Formula	Case	Method	In 5s character of the excess-electron orbital in the relaxed anion [%]	N 2p character of the excess-electron orbital in the relaxed anion [%]	In 5p character of the excess-electron orbital in the relaxed anion [%]	Added-electron orbital character not attributable to occupied free-atom shells (geometry-optimized anion) [%]	Excess-electron orbital RMS radius (optimised anion) [Å]
gaseous In(NH2)2	name: diamidoindium	ωB97M-V//ωB97X-D3(BJ)	40	25	23	6	2.1